Simulation summary

According to r²SCAN, beta-barium fluorozirconate (+3% (001) biaxial strain, out-of-plane dimension fixed) has an E$_{strain}$ of 15.63 meV per atom and an average in-plane stress (tensile positive) of 5.157 GPa.
According to MACE-MPA-0 (machine-learned potential), NiAs-type IrSb (+2.4% axial strain in the [1$\bar{1}$00] direction) has an E$_{strain}$ of 5.683 meV per atom and a longitudinal stress in uniaxial tension (+) or compression (−) of 3.839 GPa.